Crystal, Space group, Functional, Distance to the next valence band [eV]
Na3LaY2Se6, C2/m, r²SCAN+rVV10, 0.00
Rb3La2AcSe6, C2/m, r²SCAN+rVV10, 0.00
Cs4PbSn3Cl12, Im-3m, r²SCAN+rVV10, 2.00
Cs3Y3ZrSe8, R-3m, r²SCAN+rVV10, 0.00
KSbP2S6, P21, r²SCAN, 0.05
RbSr3Br7, C2/m, r²SCAN+rVV10, 0.24
GeBr2F10, P21/c, r²SCAN+rVV10, 0.00
lutetium tantalate, P21/c, r²SCAN, 0.00
YAgSnS3, Pnma, r²SCAN, 0.15
CaScInCl6, P-31c, r²SCAN+rVV10, 0.39
Cs2Sr3Cl8, C2/m, r²SCAN+rVV10, 0.00
C20H18N4O12S2, P-1, r²SCAN+rVV10, 0.14
Cu2BeSnTe4, I-4, r²SCAN+rVV10, 0.00
MgGeTe2, R-3m, r²SCAN+rVV10, 0.87
NaTiIO6, P-31c, r²SCAN, 0.00
C8N2F4, P212121, r²SCAN+rVV10, 0.00